HSE06@PBE gives ZrOS in P2₁3 a calculated smallest valence-to-conduction band gap at the same k-point of 4.478 eV.